Calculated properties

| Crystal | System | Functional | Remark | Activation energy (E$_a$) relative to the adsorbed reactant state [eV] |
|---|---|---|---|---|
| decomposition of adsorbed Ru(acac)(CO) to adsorbed Ru(CO) and adsorbed acetylacetonate on the (10$\bar{1}$1) surface of ruthenium | acac: acetylacetonate | optB88-vdW//rev-vdW-DF2 | the same calculation in rev-vdW-DF2 missed its lab check; the barrier may be too low, as DFT didn't follow the whole path | 0.78 |